{"formula": "clean GaN(10-10)", "case": "ordered monolayer of the thiol C6H6S (R-SH → RS* + H*, R = phenyl, H* on a surface anion), 3.04 molecules/nm², 1 per cell", "xc": "BEEF-vdW on rev-vdW-DF2 geometries", "remark": "this kind of calculation missed its lab check; such changes were mostly too negative", "ΔΦ (vacuum level shift, no band bending) [eV]": -0.15}
{"formula": "clean RuAl(110)", "case": "ordered monolayer of the carboxylic acid C19H38O2 (R-COOH → RCOO* + ½ H2, R = octadecyl), 5.32 molecules/nm², 2 per cell", "xc": "BEEF-vdW on rev-vdW-DF2 geometries", "remark": "this kind of calculation missed its lab check; r2SCAN+rVV10's magnetism here may be an artefact; such changes were mostly too negative", "WF shift vs. uncoated substrate [eV]": -1.47}
{"formula": "clean β-Mo2N-structure W2N(001), tetragonal phase", "case": "ordered monolayer of the amine C4H11N (R-NH2 → RNH2*, R = butyl), 3.64 molecules/nm², 2 per cell", "xc": "rev-vdW-DF2", "remark": "this kind of calculation missed its lab check; such changes were mostly too negative", "WF shift vs. uncoated substrate [eV]": -2.05}
{"formula": "bare Pt(111)", "case": "ordered monolayer of the amine C12H27N (R-NH2 → RNH2*, R = dodecyl), 3.75 molecules per nm², 1 per cell", "xc": "BEEF-vdW on rev-vdW-DF2 geometries", "remark": "this kind of calculation missed its lab check; such changes were mostly too negative", "WF shift vs. uncoated substrate [eV]": -3.09}
{"formula": "bare Au(111)", "case": "ordered monolayer of the amine C12H27N (R-NH2 → RNH2*, R = dodecyl), 5.49 molecules per nm², 2 per cell", "xc": "BEEF-vdW on rev-vdW-DF2 geometries", "remark": "this kind of calculation missed its lab check; such changes were mostly too negative; without the herringbone reconstruction; not every molecule is bonded to the surface", "WF shift vs. uncoated substrate [eV]": -2.03}
{"formula": "bare MgO(100)", "case": "ordered monolayer of the carboxylic acid C9H18O2 (R-COOH → RCOO* + H*, R = octyl, H* on a surface anion), 3.79 molecules per nm², 1 per cell", "xc": "BEEF-vdW on rev-vdW-DF2 geometries", "remark": "this kind of calculation missed its lab check; such changes were mostly too negative", "ΔΦ (vacuum level shift, no band bending) [eV]": 0.98}
{"formula": "pristine Ta(110)", "case": "ordered monolayer of the alcohol C18H38O (R-OH → RO* + ½ H2, R = octadecyl), 3.72 molecules/nm², 2 per cell", "xc": "rev-vdW-DF2", "remark": "this kind of calculation missed its lab check; such changes were mostly too negative", "WF shift vs. uncoated substrate [eV]": -2.12}
{"formula": "pristine Cu(110)", "case": "ordered monolayer of the carboxylic acid C13H26O2 (R-COOH → RCOO* + ½ H2, R = dodecyl), 3.72 molecules/nm², 1 per cell", "xc": "BEEF-vdW on rev-vdW-DF2 geometries", "remark": "this kind of calculation missed its lab check; such changes were mostly too negative; a thicker slab binds a little more weakly", "WF shift vs. uncoated substrate [eV]": -0.14}
{"formula": "pristine Ni(111)", "case": "ordered monolayer of the alcohol C10H5F17O (R-OH → RO* + ½ H2, R = 1H,1H,2H,2H-perfluorodecyl), 2.75 molecules/nm², 1 per cell", "xc": "BEEF-vdW on rev-vdW-DF2 geometries", "remark": "this kind of calculation missed its lab check; such changes were mostly too negative", "WF shift vs. uncoated substrate [eV]": -0.05}
{"formula": "bare CoSi2(111), ending in a Si-Co-Si trilayer", "case": "ordered monolayer of the carboxylic acid C13H26O2 (R-COOH → RCOO* + ½ H2, R = dodecyl), 5.47 molecules/nm², 2 per cell", "xc": "BEEF-vdW on rev-vdW-DF2 geometries", "remark": "this kind of calculation missed its lab check; such changes were mostly too negative; includes a rearrangement of the surface", "WF shift vs. uncoated substrate [eV]": -1.88}
{"formula": "clean AlN(10-10)", "case": "ordered monolayer of the alcohol C10H5F17O (R-OH → RO* + H*, R = 1H,1H,2H,2H-perfluorodecyl, H* on a surface anion), 2.59 molecules/nm², 2 per cell", "xc": "optB88-vdW on rev-vdW-DF2 geometries", "remark": "this kind of calculation missed its lab check; such changes were mostly too negative", "ΔΦ (vacuum level shift, no band bending) [eV]": -0.66}
{"formula": "4H-SiC(0001), with one OH on each top Si atom", "case": "ordered monolayer of the silanetriol C12H12O3Si (O-H* + R-Si(OH)3 → O-Si(OH)2R* + H2O, R = biphenyl-4-yl), 4.07 molecules per nm², 2 per cell", "xc": "rev-vdW-DF2", "remark": "this kind of calculation missed its lab check; on the hexagonally stacked one of this polytype's two terraces; such changes were mostly too negative; the silanes aren't cross-linked; the uncoated slab has two close forms, which differ in work function", "ΔΦ (vacuum level shift, no band bending) [eV]": -0.89}
{"formula": "anatase-type TiO2 with a clean exposed (101) plane", "case": "ordered monolayer of the sulfonic acid C10H5F17O3S (R-SO3H → RSO3* + H*, R = 1H,1H,2H,2H-perfluorodecyl, H* on a surface anion), 3.45 molecules/nm², 2 per cell", "xc": "optB88-vdW on rev-vdW-DF2 geometries", "remark": "this kind of calculation missed its lab check; such changes were mostly too negative", "ΔΦ (vacuum level shift, no band bending) [eV]": 0.53}
{"formula": "pristine Ag(111)", "case": "ordered monolayer of the phosphonic acid C11H26NO3P (R-PO(OH)2 → RPO3H* + ½ H2, R = 11-aminoundecyl), 4.63 molecules/nm², 1 per cell", "xc": "optB88-vdW on rev-vdW-DF2 geometries", "remark": "this kind of calculation missed its lab check; such changes were mostly too negative; noisy by about 0.05 eV", "WF shift vs. uncoated substrate [eV]": -1.64}
{"formula": "Si(111):H (1 H per topmost Si)", "case": "ordered monolayer of the alkene C9H10 (Si-H* + R-CH=CH2 → Si-CH2CH2R*, R = benzyl), 5.21 molecules/nm², 2 per cell", "xc": "BEEF-vdW on rev-vdW-DF2 geometries", "remark": "this kind of calculation missed its lab check; such changes were mostly too negative", "ΔΦ (vacuum level shift, no band bending) [eV]": -0.76}
{"formula": "unpassivated (110) face of rutile-structured SnO2", "case": "ordered monolayer of the phosphonic acid C10H6F17O3P (R-PO(OH)2 → RPO3H* + H*, R = 1H,1H,2H,2H-perfluorodecyl, H* on a surface anion), 3.11 molecules/nm², 2 per cell", "xc": "rev-vdW-DF2", "remark": "this kind of calculation missed its lab check; sensitive to the slab's thickness; such changes were mostly too negative; a proton has passed between the heads, so the equation gives their average form", "ΔΦ (vacuum level shift, no band bending) [eV]": -0.17}
{"formula": "clean NiAl(110)", "case": "ordered monolayer of the alkyne C10H18 (R-C≡CH → RCC* + ½ H2, R = octyl), 4.33 molecules/nm², 1 per cell", "xc": "r2SCAN+rVV10 on rev-vdW-DF2 geometries", "remark": "this kind of calculation missed its lab check; such changes were mostly too negative", "WF shift vs. uncoated substrate [eV]": -1.50}
{"formula": "clean α-Al2O3(1-102) surface", "case": "ordered monolayer of the sulfonic acid C10H5F17O3S (R-SO3H → RSO3* + H*, R = 1H,1H,2H,2H-perfluorodecyl, H* on a surface anion), 2.05 molecules/nm², 1 per cell", "xc": "optB88-vdW on rev-vdW-DF2 geometries", "remark": "this kind of calculation missed its lab check; such changes were mostly too negative", "ΔΦ (vacuum level shift, no band bending) [eV]": 0.06}
{"formula": "adsorbate-free monoclinic ZrO2(001) surface", "case": "ordered monolayer of the sulfonic acid C4H10O3S (R-SO3H → RSO3* + H*, R = butyl, H* on a surface anion), 3.73 molecules/nm², 1 per cell", "xc": "BEEF-vdW on rev-vdW-DF2 geometries", "remark": "this kind of calculation missed its lab check; such changes were mostly too negative; the surface may rebuild to a lower form", "ΔΦ (vacuum level shift, no band bending) [eV]": -0.79}
{"formula": "bare tetragonal SrTiO3(001), SrO-ended", "case": "ordered monolayer of the thiol C4H10S (R-SH → RS* + H*, R = butyl, H* on a surface anion), 4.95 molecules/nm², 3 per cell", "xc": "optB88-vdW on rev-vdW-DF2 geometries", "remark": "this kind of calculation missed its lab check; such changes were mostly too negative; protons moved, so the layer isn't quite the equation's product", "ΔΦ (vacuum level shift, no band bending) [eV]": 1.96}
{"formula": "bare hexagonal La2O3(0001)", "case": "ordered monolayer of the carboxylic acid C9H18O2 (R-COOH → RCOO* + H*, R = octyl, H* on a surface anion), 2.99 molecules per nm², 2 per cell", "xc": "r2SCAN+rVV10 on rev-vdW-DF2 geometries", "remark": "this kind of calculation missed its lab check; such changes were mostly too negative; includes a rearrangement of the surface", "ΔΦ (vacuum level shift, no band bending) [eV]": -0.80}
{"formula": "clean TiN(100)", "case": "ordered monolayer of the thiol C12H23F3S (R-SH → RS* + ½ H2, R = 12,12,12-trifluorododecyl), 3.74 molecules/nm², 1 per cell", "xc": "optB88-vdW on rev-vdW-DF2 geometries", "remark": "this kind of calculation missed its lab check; such changes were mostly too negative; noisy by about 0.05 eV", "WF shift vs. uncoated substrate [eV]": 2.27}
{"formula": "pristine Al(111)", "case": "ordered monolayer of the carboxylic acid C12H24O2 (R-COOH → RCOO* + ½ H2, R = undecyl), 4.15 molecules/nm², 2 per cell", "xc": "r2SCAN+rVV10 on rev-vdW-DF2 geometries", "remark": "this kind of calculation missed its lab check; such changes were mostly too negative; a thicker slab binds a little more weakly", "WF shift vs. uncoated substrate [eV]": -1.59}
{"formula": "bare Ir(111)", "case": "ordered monolayer of the thiol C7H8S (R-SH → RS* + ½ H2, R = benzyl), 3.93 molecules per nm², 2 per cell", "xc": "r2SCAN+rVV10 on rev-vdW-DF2 geometries", "remark": "this kind of calculation missed its lab check; such changes were mostly too negative", "WF shift vs. uncoated substrate [eV]": -1.88}
{"formula": "bare θ-TaN(0001), ending in Ta", "case": "ordered monolayer of the thiol C8H18S (R-SH → RS* + ½ H2, R = octyl), 3.84 molecules per nm², 2 per cell", "xc": "optB88-vdW on rev-vdW-DF2 geometries", "remark": "this kind of calculation missed its lab check; such changes were mostly too negative; noisy by about 0.05 eV", "WF shift vs. uncoated substrate [eV]": -1.92}
{"formula": "unpassivated (110) face of rutile-structured GeO2", "case": "ordered monolayer of C6H6O (R-OH → RO* + H*, R = phenyl, H* on a surface anion), 3.74 molecules/nm², 2 per cell", "xc": "optB88-vdW on rev-vdW-DF2 geometries", "remark": "this kind of calculation missed its lab check; sensitive to the slab's thickness; such changes were mostly too negative", "ΔΦ (vacuum level shift, no band bending) [eV]": -1.35}
{"formula": "hydroxylated m-HfO2(-111) (terminal OH: 2.3 per nm², bridging OH: 2.3 per nm²)", "case": "ordered monolayer of the aminosilane C10H17NSi (O-H* + R-SiMe2(NMe2) → O-SiMe2R* + HNMe2, R = phenyl), 2.29 molecules/nm², 1 per cell", "xc": "optB88-vdW on rev-vdW-DF2 geometries", "remark": "this kind of calculation missed its lab check; such changes were mostly too negative", "ΔΦ (vacuum level shift, no band bending) [eV]": -0.18}
{"formula": "pristine Re(0001)", "case": "ordered monolayer of the carboxylic acid C19H38O2 (R-COOH → RCOO* + ½ H2, R = octadecyl), 5.08 molecules/nm², 1 per cell", "xc": "optB88-vdW on rev-vdW-DF2 geometries", "remark": "this kind of calculation missed its lab check; such changes were mostly too negative; noisy by about 0.05 eV", "WF shift vs. uncoated substrate [eV]": -1.79}
{"formula": "clean TiC(100)", "case": "ordered monolayer of the thiol C4H10S (R-SH → RS* + ½ H2, R = butyl), 3.57 molecules/nm², 1 per cell", "xc": "optB88-vdW on rev-vdW-DF2 geometries", "remark": "this kind of calculation missed its lab check; such changes were mostly too negative; noisy by about 0.05 eV", "WF shift vs. uncoated substrate [eV]": -1.72}
{"formula": "pristine Pd(111)", "case": "ordered monolayer of the amine C10H6F17N (R-NH2 → RNH2*, R = 1H,1H,2H,2H-perfluorodecyl), 2.54 molecules/nm², 1 per cell", "xc": "optB88-vdW on rev-vdW-DF2 geometries", "remark": "this kind of calculation missed its lab check; r2SCAN+rVV10's magnetism here may be an artefact; such changes were mostly too negative; noisy by about 0.05 eV", "WF shift vs. uncoated substrate [eV]": -1.30}
{"formula": "bare RuO2(110)", "case": "ordered monolayer of the thiol C6H6S (R-SH → RS* + H*, R = phenyl, H* on a surface anion), 3.4 molecules per nm², 2 per cell", "xc": "rev-vdW-DF2", "remark": "this kind of calculation missed its lab check; r2SCAN+rVV10's magnetism here may be an artefact; such changes were mostly too negative; without spin, though the layer may be magnetic", "WF shift vs. uncoated substrate [eV]": -1.27}
{"formula": "pristine Rh(111)", "case": "ordered monolayer of the carboxylic acid C12H25NO2 (R-COOH → RCOO* + ½ H2, R = 11-aminoundecyl), 4.02 molecules/nm², 1 per cell", "xc": "r2SCAN+rVV10 on rev-vdW-DF2 geometries", "remark": "this kind of calculation missed its lab check; such changes were mostly too negative", "WF shift vs. uncoated substrate [eV]": -1.22}